First-principles data

Q: What does DFT (r2SCAN) give for the (11-20) surface of MgZnTeSe in P3m1?
A: The E<sub>vac</sub> − E<sub>VBM</sub> is 5.72 eV.

Q: What does DFT (PBEsol) give for Ca<sub>3</sub>Pt<sub>4</sub>Cd<sub>8</sub> in Fm-3m?
A: The K<sub>0</sub> is 91 GPa.

Task: estimate the hybrid DFT (HSE06) result for orthorhombic Ru<sub>2</sub>Ge<sub>3</sub>.
Answer: calculated bandgap energy 0.87 eV
Measurements on Ru2Ge3 (Pbcn) find a band gap of 0.52 eV (orthorhombic, resistivity vs temperature).

Task: estimate the MPB, on r2SCAN with the gap of HSE06 result for MgCdO<sub>2</sub> in R-3m.
Answer: min. wavelength for anomalous dispersion (negative β<sub>2</sub>) in a waveguide 747 nm

Task: estimate the PBEsol+U result for TiNb<sub>2</sub>O<sub>6</sub> in P321.
Answer: high-frequency relative permittivity 7.10, frequency of the lowest Γ-point optical mode -229 cm⁻¹ and highest zone-centre vibrational frequency including the LO shift 792 cm⁻¹

Q: What does DFT (r2SCAN) give for ZnBe<sub>2</sub>S<sub>3</sub> in Fdd2?
A: The mean atomic volume is 16.1 A^3/atom.

Task: estimate the r2SCAN+rVV10 result for NaSn<sub>4</sub>Se<sub>8</sub> in P-3m1.
Answer: mean atomic volume 27.8 A^3/atom

Q: What does DFT (r2SCAN) give for CaMgSi in Pnma?
A: The K<sub>0</sub> is 53 GPa.

Q: What does DFT (r2SCAN) give for the (101) surface of ThCu<sub>4</sub>Al<sub>8</sub> in I4/mmm?
A: The surface energy is 1.21 J/m^2.

Task: estimate the DFT (r2SCAN) result for Y<sub>2</sub>Rh<sub>3</sub>Sn<sub>5</sub> in Cmc2<sub>1</sub>.
Answer: volumetric mass density 8.53 g/cm³, energy relative to competing phases -18 meV per atom, cohesion energy 4.84 eV/atom and Fermi-level density of states 0.40 per eV per atom

Task: estimate the DFT (r2SCAN) result for Co<sub>2</sub>Ir in Cm.
Answer: shear modulus of elasticity 121 GPa and Young's modulus of elasticity 314 GPa

Q: What does DFT (r2SCAN) give for Mg<sub>3</sub>GaN in Pm-3m?
A: The enthalpy of formation is -0.45 eV/atom.

Task: estimate the DFT (r2SCAN) result for Zr<sub>2</sub>Fe<sub>2</sub>Ni<sub>5</sub> in C2/m.
Answer: largest atomic magnetic moment 2.65 μB, saturation magnetic polarisation J<sub>s</sub> 0.60 T, modulus of the electron spin polarization P(E<sub>F</sub>) 10 % and FM stabilisation energy against the most favourable competing order 14 meV per magnetic atom

Q: What does Boltzmann equation in r2SCAN+D4 give for GeTeSe in P2<sub>1</sub>/c?
A: The relative coherence contribution to the lattice thermal conductivity at 300 K (BTE, r2SCAN) is 10.00 %, the average κ<sub>L</sub> at 300 K (BTE, r2SCAN) is 0.74 W m-1 K-1, the r2SCAN+vdW average phonon linewidth-to-frequency ratio at 300 K is 2.3 %, the smallest eigenvalue of the κ<sub>L</sub> tensor at 300 K (r2SCAN-BTE) is 0.39 W m-1 K-1 and the maximum-to-minimum directional phonon thermal conductivity ratio at 300 K from vdW-corrected r²SCAN is 2.84.

Task: estimate the derived from perturbation theory for the dielectric response (r2SCAN) result for Pb<sub>4</sub>SnTe<sub>5</sub> in R-3m.
Answer: maximum principal refractive index n<sub>max</sub> 5.18 and mean Born effective charge Z* of tin 6.16 e

Task: estimate the r2SCAN+rVV10 result for the (20-1) surface of Cu2MgIn2S5 in Cm.
Answer: surface energy 0.74 J/m^2